Computed values

Hf₆Rh₈NiPt (I4/mmm) by r2SCAN → crystal density 13.88 g/cm3, mean NN distance 2.693 angstrom, a-axis lattice constant 6.247 angstrom, c 13.17 angstrom, average bond length from Ni to its 14 closest atoms 2.945 angstrom, average bond length from Pt to its 14 closest atoms 2.978 angstrom